DFT results

IrPdCuGa (F-43m)
functional: optPBE-vdW
density of states within about 0.2 eV of the Fermi energy: 0.371 states/eV per atom
average Fermi velocity: 5.488 10⁵ m/s

tetragonal Ga2PdCaGe (I4mm, No. 107)
functional: HSE06 hybrid DFT
density of states within about 0.2 eV of the Fermi energy: 0.238 states/eV per atom

tetragonal In4CuPt (I422, No. 97)
functional: r2SCAN+rVV10
remark: doubtful
density of states within about 0.2 eV of the Fermi energy: 0.354 states/eV per atom

triclinic ordered SrMo0.5W0.5O3 (P-1, No. 2)
functional: PBEsol+SOC
density of states within about 0.2 eV of the Fermi energy: 0.378 states/eV per atom

Hf2Pd (I4/mmm)
functional: r2SCAN meta-GGA
density of states within about 0.2 eV of the Fermi energy: 0.591 states/eV per atom
average Fermi velocity: 4.976 10⁵ m/s
VRH shear modulus G: 58.24 GPa
E_VRH: 154.2 GPa
second-order elastic constant C11: 240.9 GPa
second-order elastic constant C12: 91.35 GPa

orthorhombic In2Pt2B (Immm, No. 71)
functional: HSE06 hybrid DFT
density of states within about 0.2 eV of the Fermi energy: 0.250 states/eV per atom

LaTiPt2Al (I-4m2), on the lattice of SrTiPt2Al
functional: SCAN
density of states within about 0.2 eV of the Fermi energy: 1.004 states/eV per atom

SnCd3SSe3 (R3m)
functional: HSE06 hybrid DFT
density of states within about 0.2 eV of the Fermi energy: 0.077 states/eV per atom

α-WP2, sheared by +5.4% between the [100] and [010] axes
functional: LAK
density of states within about 0.2 eV of the Fermi energy: 0.260 states/eV per atom

rhombohedral Cd2Ir3Zr2 (R-3m, No. 166)
functional: r2SCAN+rVV10+SOC
density of states within about 0.2 eV of the Fermi energy: 0.460 states/eV per atom

tetragonal CoIrW2 (P4/mmm, No. 123), cell parameters taken from W2IrRh
functional: DFT (PBEsol)
density of states within about 0.2 eV of the Fermi energy: 0.645 states/eV per atom
average Fermi velocity: 4.819 10⁵ m/s
direction-averaged Drude plasma frequency: 5.958 eV
in-plane Drude plasma frequency: 6.439 eV
c-axis Drude plasma frequency: 4.857 eV
mean ρ_0 × λ over crystal directions: 8.893 10⁻¹⁶ Ω m²

monoclinic Au2Pd (C2/m, No. 12)
functional: DFT-LDA
density of states within about 0.2 eV of the Fermi energy: 0.386 states/eV per atom